Simulation summary

The ligand transfer F* + SiCl4 → Cl* + SiFCl3, which hands Cl to a top Hf atom (originally bonded to 5 F and 3 O; already with 2 Cl in place of as many F; already 2.8 Å from its original site) on fluorinated m-HfO2(-111) with 18.3 F/nm² (in-plane supercell area: 1.31 nm2) was studied in transition-state theory on rev-vdW-DF2//r2SCAN+rVV10 (remark: r2SCAN+rVV10 missed its lab check on barriers; a higher saddle may lie on the way; the barrier may be largely the molecule's release from another site; the starting surface has a lower form; the surface is metastable, as it has a lower form), where its log10 of the rate of crossing the barrier in s⁻¹ (from the gas at 1 Torr, per free site, 150 °C) equals -7.8, its log10 of the rate of crossing the barrier in s⁻¹ (from the gas at 1 Torr, per free site, 250 °C) equals -6.2, its log10 of the rate of crossing the barrier in s⁻¹ (from the gas at 1 Torr, per free site, 350 °C) equals -5.1, its log10 of the rate constant of crossing the barrier in s⁻¹ (from the adsorbed state, 150 °C) equals -0.2, its log10 of the rate constant of crossing the barrier in s⁻¹ (from the adsorbed state, 250 °C) equals 2.0 and its log10 of the rate constant of crossing the barrier in s⁻¹ (from the adsorbed state, 350 °C) equals 3.6.